HSE06-D3(BJ)//r2SCAN+rVV10 run on α-cristobalite SiO2(101) at 4.9 NH2/nm², etch step (*O)3SiF + HF(g) + NH3(g) → (*O)2SiF2 + *OH + NH3(g) (HF breaking the Si-O back bond, with NH3 as the proton's relay), 1.63 nm² surface cell (remark: r2SCAN+rVV10 missed its lab check on barriers; the surface is metastable, as it has a lower form) finished: activation barrier relative to the adsorbed reactants = 0.95 eV, TS energy relative to isolated reactants = -0.24 eV, back-reaction barrier from an intermediate = 0.21 eV